Calculated properties

tetragonal ordered Ba0.5Sr0.5Te2 (space group #125)
functional: DFT-PBE
net spin moment: 0.00 Bohr magnetons per atom

tetragonal MnTi3N4 (space group #139)
functional: DFT-r2SCAN
remark: the magnetic order is undecided
net spin moment: 0.43 Bohr magnetons per atom

cubic La2MgAl (space group #225)
functional: DFT-r2SCAN
net spin moment: 0.00 Bohr magnetons per atom

monoclinic NaCd2Sb5O14 (space group #5)
functional: DFT-r2SCAN
net spin moment: 0.00 Bohr magnetons per atom

monoclinic Y5Re2O12 (space group #12)
functional: DFT-r2SCAN
net spin moment: 0.00 Bohr magnetons per atom

Cs3P11 (space group R32)
functional: r2SCAN+rVV10
net spin moment: 0.00 Bohr magnetons per atom

hexagonal Co3Ni2Rh (space group #189)
functional: r2SCAN+rVV10
net spin moment: 1.34 Bohr magnetons per atom

tetragonal Ti3Te (space group #82)
functional: DFT-r2SCAN
net spin moment: 0.04 Bohr magnetons per atom

triclinic Tl3Fe5O9 (space group #2)
functional: DFT-r2SCAN
net spin moment: 0.00 Bohr magnetons per atom

Ag2OsNbO6 (space group C2)
functional: DFT-r2SCAN
net spin moment: 0.00 Bohr magnetons per atom

half-Heusler HfIrAs
functional: DFT-PBE
net spin moment: 0.00 Bohr magnetons per atom

rhombohedral Ti3TaC2N2 (space group #166)
functional: DFT-r2SCAN
net spin moment: 0.00 Bohr magnetons per atom